Computed values

Crystal & Space group & Theory & Remark & Calculated band gap E$_g$ [eV] \\
\hline
tetragonal BaCO$_3$ & P4$_1$2$_1$2 & DFT-HSE06 & - & 6.91 \\
orthorhombic PdBiO$_2$Br & Cmcm & r²SCANh & - & 1.84 \\
monoclinic cesium lithium gold chloride (Cs$_2$LiAuCl$_6$) & C2/m & DFT-HSE06 & - & 1.78 \\
K3PrS3 & R3c & DFT-HSE06 & 4f levels left out & 3.12 \\